Calculated properties

Crystal	Case	Method	Remark	Result
a-InGaO (In:Ga = 2:1)	O atom (bonded to 3 Ga at 1.83 to 2.22 Å), quenched sample no. 6, free of defects	r2SCAN	such values missed their lab check; a learned potential made the glass	oxygen-17 quadrupolar coupling C_Q 5.20 MHz; electric field gradient asymmetry parameter 0.31
amorphous 2:1:3 indium-gallium-zinc oxide	O atom (bonded to 3 In and 1 Zn; 3.49 Å from the defect) at interstitial H (charge +1; as a hydroxyl; nearest metals Ga at 2.2 Å, Zn at 2.4 Å, Zn at 2.6 Å, Ga at 2.9 Å and In at 2.9 Å)	r2SCAN	such values missed their lab check; a learned potential made the glass	oxygen-17 quadrupolar coupling C_Q 3.69 MHz; electric field gradient asymmetry parameter 0.66
amorphous 1:4:1 indium-gallium-zinc oxide	O atom (bonded to 1 In and 2 Ga; 2.75 Å from the defect) at an O vacancy holding two H (charge 0; as two H on metals; the missing O was bonded to 3 Ga and 1 Zn; nearest metals Ga at 1.7 Å, Ga at 2.0 Å, Ga at 2.4 Å, Zn at 2.7 Å and Ga at 3.5 Å)	r2SCAN	such values missed their lab check; a learned potential made the glass	oxygen-17 quadrupolar coupling C_Q 3.76 MHz; electric field gradient asymmetry parameter 0.78
a-GaZnO (Ga:Zn = 5:1)	O atom (bonded to 2 Ga and 1 Zn; 3.34 Å from the defect) at an O vacancy (charge +2; the missing O was bonded to 3 Ga; nearest metals Ga at 1.7 Å, Ga at 2.4 Å, Ga at 2.7 Å, Ga at 2.9 Å and Ga at 3.2 Å)	r2SCAN	such values missed their lab check; a learned potential made the glass	oxygen-17 quadrupolar coupling C_Q 4.68 MHz; electric field gradient asymmetry parameter 0.65
amorphous 3:2:1 indium-gallium-zinc oxide	O atom (bonded to 2 In and 1 Ga; 3.59 Å from the defect) at an O vacancy holding one H (charge -1; as H on metal; the missing O was bonded to 2 In and 2 Ga; nearest metals Ga at 1.6 Å, In at 2.1 Å, Ga at 2.2 Å, In at 2.8 Å and Zn at 3.4 Å)	LAK on r2SCAN geometries	such values missed their lab check; a learned potential made the glass; it may ionize in a larger cell; metals trap two of the electrons, and in HSE06 such forms are almost never as stable as charge +1	oxygen-17 quadrupolar coupling C_Q 4.61 MHz
a-InGaO (In:Ga = 1:5)	O atom (bonded to 3 Ga; 3.07 Å from the defect) at an O vacancy with two H 4.0 and 5.8 Å away (charge +2; as one H on metal and a hydroxyl; the missing O was bonded to 3 Ga; the metals nearest to the vacant site are Ga at 2.1 Å, Ga at 2.2 Å, Ga at 2.6 Å, Ga at 2.8 Å and Ga at 3.0 Å)	LAK on r2SCAN geometries	such values missed their lab check; a learned potential made the glass; includes a lasting rearrangement of the glass	oxygen-17 quadrupolar coupling C_Q 5.99 MHz
a-InZnO (In:Zn = 2:1)	O atom (bonded to 2 In and 2 Zn; 3.69 Å from the defect) at interstitial H (charge -1; as H on metal; nearest metals In at 1.7 Å, Zn at 1.8 Å, In at 2.1 Å, In at 3.3 Å and In at 3.4 Å)	r2SCAN	such values missed their lab check; a learned potential made the glass; usually not the lowest form at this charge	oxygen-17 quadrupolar coupling C_Q 2.06 MHz; electric field gradient asymmetry parameter 0.49
In₂O₃ in the amorphous phase	O atom (bonded to 4 In; 3.63 Å from the defect) at an O vacancy holding two H (charge +2; as one H on metal and a hydroxyl; the missing O was bonded to 4 In; nearest metals In at 2.1 Å, In at 2.1 Å, In at 2.4 Å, In at 2.6 Å and In at 3.5 Å)	LAK on r2SCAN geometries	such values missed their lab check; a learned potential made the glass	oxygen-17 quadrupolar coupling C_Q 4.04 MHz
amorphous 3:1:1 indium-gallium-zinc oxide	O atom (bonded to 2 In and 2 Zn; to 2 In and 1 Zn without the defect; 2.62 Å from the defect) at an O vacancy holding one H (charge -1; as H on metal; the missing O was bonded to 2 In and 2 Zn; nearest metals Zn at 1.7 Å, In at 1.9 Å, Zn at 2.2 Å, In at 2.4 Å and Zn at 3.3 Å)	r2SCAN	such values missed their lab check; a learned potential made the glass; it may ionize in a larger cell; metals trap two of the electrons, and in HSE06 such forms are almost never as stable as charge +1	oxygen-17 quadrupolar coupling C_Q 3.16 MHz; electric field gradient asymmetry parameter 0.65
a-GaZnO (Ga:Zn = 1:1)	O atom (bonded to 2 Ga and 1 Zn; to 2 Ga and 2 Zn without the defect; 3.32 Å from the defect) at interstitial H (charge -1; as H on metal; nearest metals Zn at 1.7 Å, Zn at 1.7 Å, Ga at 3.1 Å, Ga at 3.2 Å and Ga at 3.4 Å)	HSE06 on r2SCAN geometries	such values missed their lab check; a learned potential made the glass; usually not the lowest form at this charge	oxygen-17 quadrupolar coupling C_Q 3.64 MHz
amorphous In-Zn oxide (In:Zn = 1:5)	O atom (bonded to 1 In and 3 Zn; 3.37 Å from the defect) at interstitial H (charge -1; as a hydroxyl; nearest metals Zn at 2.5 Å, Zn at 2.6 Å, Zn at 2.6 Å, Zn at 2.7 Å and In at 2.7 Å)	LAK on r2SCAN geometries	such values missed their lab check; a learned potential made the glass; it may ionize in a larger cell; metals trap two of the electrons, and in HSE06 such forms are almost never as stable as charge +1; includes a lasting rearrangement of the glass	oxygen-17 quadrupolar coupling C_Q 3.96 MHz
Ga₂O₃ in the amorphous phase	O atom (bonded to 4 Ga; to 3 Ga without the defect; 3.95 Å from the defect) at interstitial H (charge +1; as a hydroxyl; nearest metals Ga at 2.3 Å, Ga at 2.4 Å, Ga at 2.4 Å, Ga at 2.5 Å and Ga at 2.9 Å)	HSE06 on r2SCAN geometries	such values missed their lab check; a learned potential made the glass	oxygen-17 quadrupolar coupling C_Q 1.95 MHz
a-InZnO (In:Zn = 5:1)	O atom (bonded to 4 In; 3.05 Å from the defect) at an O vacancy (charge 0; the missing O was bonded to 2 In and 1 Zn; nearest metals In at 1.2 Å, In at 2.1 Å, Zn at 2.2 Å, Zn at 3.1 Å and In at 3.4 Å)	LAK on r2SCAN geometries	such values missed their lab check; a learned potential made the glass	oxygen-17 quadrupolar coupling C_Q 3.32 MHz
a-GaZnO (Ga:Zn = 1:5)	O atom (of a hydroxyl; neighbours Zn at 2.00 Å (which has 3 O), Zn at 2.10 Å (4 O), Zn at 2.20 Å (5 O); H at 0.990 Å; 0.99 Å from the defect) at interstitial H (charge -1; as a hydroxyl; nearest metals Zn at 2.3 Å, Zn at 2.4 Å, Zn at 2.6 Å, Ga at 2.6 Å and Zn at 2.6 Å)	r2SCAN	such values missed their lab check; a learned potential made the glass; metals trap two of the electrons, and in HSE06 such forms are almost never as stable as charge +1; includes a lasting rearrangement of the glass	oxygen-17 quadrupolar coupling C_Q -3.90 MHz; electric field gradient asymmetry parameter 0.73
amorphous In-Ga oxide (In:Ga = 1:1)	O atom (bonded to 3 Ga; 3.76 Å from the defect) at interstitial H (charge +1; as a hydroxyl; nearest metals Ga at 2.4 Å, Ga at 2.5 Å, Ga at 2.5 Å, Ga at 2.6 Å and In at 3.2 Å)	LAK on r2SCAN geometries	such values missed their lab check; a learned potential made the glass	oxygen-17 quadrupolar coupling C_Q 4.64 MHz
amorphous 2:3:1 indium-gallium-zinc oxide	O atom (bonded to 2 In and 1 Ga; 2.88 Å from the defect) at interstitial H (charge -1; as H on metal; nearest metals In at 1.8 Å, In at 2.1 Å, Ga at 2.7 Å, Ga at 2.8 Å and In at 3.2 Å)	LAK on r2SCAN geometries	such values missed their lab check; a learned potential made the glass; the structure isn't a minimum in HSE06; usually not the lowest form at this charge; includes a lasting rearrangement of the glass	oxygen-17 quadrupolar coupling C_Q 4.61 MHz
amorphous 2:1:2 indium-gallium-zinc oxide	O atom (bonded to 1 Ga and 2 Zn; to 1 In, 1 Ga and 2 Zn without the defect; 3.36 Å from the defect) at an O vacancy holding two H (charge +2; as one H on metal and a hydroxyl; the missing O was bonded to 2 In and 1 Zn; nearest metals In at 1.8 Å, Zn at 2.5 Å, Zn at 2.7 Å, In at 2.8 Å and Zn at 3.2 Å)	LAK on r2SCAN geometries	such values missed their lab check; a learned potential made the glass; the structure isn't a minimum in HSE06; includes a lasting rearrangement of the glass	oxygen-17 quadrupolar coupling C_Q 2.96 MHz
amorphous Ga-Zn oxide (Ga:Zn = 2:1)	O atom (bonded to 2 Ga and 1 Zn; 2.73 Å from the defect) at interstitial H (charge +1; as a hydroxyl; nearest metals Ga at 2.4 Å, Zn at 2.5 Å, Zn at 2.6 Å, Ga at 2.8 Å and Ga at 3.1 Å)	r2SCAN	such values missed their lab check; a learned potential made the glass	oxygen-17 quadrupolar coupling C_Q 4.75 MHz; electric field gradient asymmetry parameter 0.86
amorphous 1:1:2 indium-gallium-zinc oxide	O atom (bonded to 2 In and 1 Ga; 2.75 Å from the defect) at an O vacancy holding two H (charge 0; as two H on metals; the missing O was bonded to 2 In and 2 Zn; nearest metals Zn at 1.8 Å, In at 2.2 Å, In at 2.4 Å, Zn at 2.6 Å and Ga at 3.3 Å)	HSE06 on r2SCAN geometries	such values missed their lab check; a learned potential made the glass	oxygen-17 quadrupolar coupling C_Q 4.51 MHz
a-InGaZnO₄ (cooling rate 270 K/ps)	O atom (bonded to 1 In and 2 Ga; 3.29 Å from the defect) at an O vacancy (charge +2; the missing O was bonded to 1 In, 1 Ga and 1 Zn; nearest metals Zn at 1.9 Å, In at 2.2 Å, Zn at 2.5 Å, Ga at 3.1 Å and Zn at 3.4 Å)	HSE06 on r2SCAN geometries	such values missed their lab check; a learned potential made the glass; includes a lasting rearrangement of the glass; the sign means little, as η is near 1	oxygen-17 quadrupolar coupling C_Q 4.74 MHz
amorphous 5:1:3 indium-gallium-zinc oxide	O atom (bonded to 2 In and 2 Zn; 3.94 Å from the defect) at an O vacancy holding two H (charge +2; as one H on metal and a hydroxyl; the missing O was bonded to 2 In, 1 Ga and 1 Zn; nearest metals In at 2.2 Å, Zn at 2.2 Å, In at 2.3 Å, Ga at 2.3 Å and In at 3.4 Å)	r2SCAN	such values missed their lab check; a learned potential made the glass	oxygen-17 quadrupolar coupling C_Q -2.13 MHz; electric field gradient asymmetry parameter 0.60
a-GaZnO (Ga:Zn = 1:2)	O atom (bonded to 2 Ga and 1 Zn; 3.10 Å from the defect) at an O vacancy (charge 0; the missing O was bonded to 3 Ga and 1 Zn; nearest metals Ga at 1.6 Å, Ga at 1.7 Å, Ga at 2.1 Å, Zn at 2.4 Å and Ga at 3.1 Å)	LAK on r2SCAN geometries	such values missed their lab check; a learned potential made the glass	oxygen-17 quadrupolar coupling C_Q 4.39 MHz
a-InGaO (In:Ga = 1:2)	O atom (bonded to 2 In and 2 Ga; 3.68 Å from the defect) at interstitial H (charge +1; as a hydroxyl; nearest metals Ga at 2.4 Å, In at 2.6 Å, Ga at 3.1 Å, Ga at 3.2 Å and In at 3.2 Å)	HSE06 on r2SCAN geometries	such values missed their lab check; a learned potential made the glass; includes a lasting rearrangement of the glass	oxygen-17 quadrupolar coupling C_Q -2.42 MHz
amorphous 1:3:6 indium-gallium-zinc oxide	O atom (bonded to 1 Ga and 2 Zn; 3.35 Å from the defect) at an O vacancy holding one H (charge +1; as H on metal; the missing O was bonded to 4 Zn; nearest metals Zn at 2.0 Å, Zn at 2.0 Å, Zn at 2.9 Å, Zn at 2.9 Å and Zn at 3.3 Å)	r2SCAN	such values missed their lab check; a learned potential made the glass; the sign means little, as η is near 1	oxygen-17 quadrupolar coupling C_Q 2.50 MHz; electric field gradient asymmetry parameter 0.99